Simulation summary

compound	space group	system	theory	result
trigonal InGa7Se7S	P3m1, #156	shear strain of +1.5% between the [1-100] and [0001] directions	r2SCAN+D3(BJ)	calculated band gap 1.3 eV
orthorhombic Dy2Ni3Si5	Ibam, #72	-	PBE	energy of formation -0.8 eV per atom
trigonal Hg3SSeTe	P3m1, #156	-	Stillinger-Weber (force field)	bulk modulus 51 GPa
orthorhombic Mo2C	-	-	PBE	longest distance from Mo to its first shell of neighbours 2.129 Å